Calculated properties

GGA-PBEsol predicts that Zr6AlCrO2 [Amm2] has a mean atomic volume of 16.4 A^3/atom.